Q: What does MS2 give for SrRhAl<sub>4</sub>Si<sub>2</sub> (P4/mmm)?
A: The formation energy is -0.50 eV/atom.

Task: estimate the rVV10 result for Tl2Ga2SSe3 (R3m).
Answer: formation energy -0.32 eV/atom

Task: estimate the PBEsol result for MgCd<sub>2</sub>Zn<sub>3</sub>Te<sub>6</sub> (Cm).
Answer: formation energy -0.45 eV/atom

Q: What does LAK give for MoAl<sub>2</sub> (Cmmm) (remark: doubtful: it includes the strain energy of another functional's geometry)?
A: The formation energy is -0.23 eV/atom.